1. TaWCN in P-6m2: PBEsol DOS near EF (about ±0.2 eV) 0.178 states/eV per atom, arithmetic mean of the Voigt and Reuss shear moduli 246.9 GPa, E_VRH 605.6 GPa, elastic constant C11 665.1 GPa, elastic constant C12 236.2 GPa, elastic constant C13 170.8 GPa